DFT results

crystal & space group & system & functional & remark & result & experiment \\
\hline
L12 GeNi₃ & Pm-3m & - & BEEF-vdW & doubtful: the average over energy may be far from the value at the Fermi level itself, and can even change the other way & density of states N(E) averaged over approximately E_F ± 0.4 eV 0.760 states/eV per atom & - \\
HfO₃Pb & P-1 & N-on-O substitution (next to 3 Hf), 1 out of 18 & WC & doubtful: it includes the strain energy of another functional's geometry & substitutional energy 4.73 eV & - \\
CSi₇Sn₈ & Cm & neutral H in an interstitial position, 48-atom supercell & DFT-PBEsol & - & calculated HOMO-LUMO gap 0.000 eV & - \\
NSc₂SnTi & P4/mmm & P-on-N substitution, 1 out of 6 & HSE12 & - & density of states N(E) averaged over approximately E_F ± 0.4 eV 0.520 states/eV per atom & - \\
Ba₃LiO₉Ru₂ & P-3m1 & neutral Ba vacancy (site 1 of 2), 30-atom supercell & DFT-r2SCAN & - & mean outward NN displacement Δr around the defect 0.007 Å; maximum atomic displacement in the host lattice 0.483 Å & - \\
Mo₃S₆Se₂V & Cm & neutral Mo vacancy (next to 2 S and 4 Se), 24-atom supercell & PBEsol+DMFT & - & long-time d-shell moment in the paramagnet (maximum over sites) 0.235 μB; largest unscreened (instantaneous) d-shell local moment 1.794 μB & - \\
Hf3N2 & R-3c & (10-11) surface, 6.8 Å film & DFT-r2SCAN & - & average nearest-neighbour interatomic distance 2.142 Å; slab thickness between the outermost nuclei 5.888 Å; minimum interatomic distance 2.053 Å & - \\
wurtzite GaAs & P63mc & Hf substituting for Ga, 4.17% Hf & HISS & doubtful: the k-mesh, or the interpolation on it, may be too coarse & calculated largest E_g near the Fermi energy 1.602 eV & undoped GaAs (ZnS type, F-43m): band gap = 1.35 eV (298 K) \\
Zr6PdTe2 & P31m & neutral Zr vacancy (11-fold site), 27-atom cell, from the pure elements & DFT-r2SCAN & - & formation energy 1.84 eV & - \\
Hg₃Se₂Te₂Zn (11-20) & R3m & 6.6 Å slab & DFT-HSE06 & doubtful: it includes the strain energy of another functional's geometry & E_surf 0.14 J/m^2 & - \\
Hf3TiAu4 & Fmm2 & - & DFT-HSE06 & - & formation energy from the elements -0.49 eV/atom & - \\
MoSi₂V₅ & P-4m2 & - & DFT-r2SCAN & - & lattice parameter a 4.702 Å; c-axis lattice parameter 4.731 Å & - \\
Al₂Ir₂MnNiTi₂ & P-4m2 & Ru-on-Ir substitution (site 1 of 2), 1 out of 8 & DFT-r2SCAN & - & substitutional energy 0.75 eV & - \\
TiVO3 & R3c & - & RPA@r2SCAN & not the ground state & E_mix (ref. V₂O₃ and Ti₂O₃, both R-3c) -25.18 meV per atom & - \\
Cu₄HfIr & F-43m & Co-on-Ir substitution, 1 out of 4 & DFT-r2SCAN & - & lattice parameter a 6.795 Å; ⟨d⟩ from the doped site to its 16 NNs 2.845 Å; per-atom volume change ΔV/V_0 0.103 % & - \\
MoNb₂Ti (110) & Fm-3m & 6.8 Å slab & DFT (LDA) & - & density of states N(E) averaged over approximately E_F ± 0.2 eV 1.494 states/eV per atom & - \\
Al₃NiRh₂ (110) & P4/mmm & 6.3 Å slab & DFT-r2SCAN & - & E_surf 1.86 J/m^2 & - \\
Al₂Cu₄GaInS₈ & Amm2 & - & DFT-HSE06 & - & average distance between Ga and its 4 nearest neighbours 2.319 Å & - \\
B₂C₂Ca & I4/mcm & Na-on-Ca substitution, 1 out of 8 & DFT (LDA) & doubtful: it includes the strain energy of another functional's geometry & substitutional energy 3.00 eV & - \\
MgCd2HgS4 & I-42m & Br substituting for S, 1 in 16 & DFT-HSE06 & - & substitutional energy 0.94 eV & - \\
BeTlSbCl6 & P3 & sheet, 1 layer & HSE12s & doubtful & E_vac − E_VBM 5.57 eV & - \\
Pb2CdTe3 & P-3m1 & (11-20) surface, 11.1 Å film & TASK & - & electron affinity 3.34 eV & - \\
Au₃Pt & P-6m2 & - & DFT-r2SCAN & - & formation energy from the elements 0.03 eV/atom & - \\
FeSi₂Zr₂ (010) & C2/m & 3.9 Å slab & DFT-HSE06 & doubtful: the cells may be in different spin or electronic states, so their differences needn't come from the stated change & E_vac − E_F 4.31 eV & - \\
Ag₂MgSe₄Sn & I-42m & - & MACE-MPA-0 (machine-learned potential) & - & bulk modulus 40 GPa & - \\
Sc3Rh4Ga & R-3m & - & DFT (LDA) & - & density of states N(E) averaged over approximately E_F ± 0.4 eV 0.354 states/eV per atom & - \\
Ir₃Si₂ (11-20) & P-3m1 & 7.9 Å slab & optB86b-vdW & - & E_vac − E_F 5.28 eV & - \\
AlCr₃Mn₂Se₈ & R-3m & neutral Mn antisite on the Cr site, 28-atom supercell & DFT-r2SCAN & - & total spin magnetic moment of the cell 39 μB; largest on-site spin moment 4.367 μB & - \\
RhCo2Ni9 & P4/mmm & - & DFT-r2SCAN & - & density of states N(E) averaged over approximately E_F ± 0.4 eV 1.077 states/eV per atom; spin polarisation in the vicinity of the Fermi level -70.65 %; largest on-site spin moment 2.051 μB & - \\
Ag₂Pd (001) & I4/mmm & 11.8 Å slab & DFT-PBEsol & - & E_vac − E_F 4.55 eV & - \\
S₂Se₆TaW₃ & P-6m2 & neutral S antisite on the Se site (site 2 of 3), 48-atom supercell & r2SCAN+D3(BJ) & - & density of states N(E) averaged over approximately E_F ± 0.4 eV 0.171 states/eV per atom & - \\
Bi₃PS₃ (010) & P2₁/m & 8.1 Å slab & PBEsol+D3(BJ) & - & electron affinity 4.33 eV & - \\